Calculated properties

(001)-oriented tetragonal Bi2OS2 surface [P4/nmm, No. 129]; r2SCAN+rVV10; surface energy 0.30 J/m2
(0001)-oriented rhombohedral Tl3AsS3 surface [R3m, No. 160]; r2SCAN+rVV10; surface energy 0.32 J/m2
(112)-oriented orthorhombic Al2BiNdO6 surface [Imm2, No. 44]; r2SCAN+rVV10; surface energy 1.59 J/m2
monoclinic Cr3Se4 [C2/m], (20-1) surface; r2SCAN; surface energy 0.36 J/m2